- Fe-Pt-Ni compound Fe$_3$Pt$_2$Ni$_3$ (Pmmm, orthorhombic), neutral Ni-site vacancy (next to 4 Fe, 4 Ni and 4 Pt), 32-atom simulation cell, with respect to the elemental phases: r²SCAN E$_f$ 1.52 eV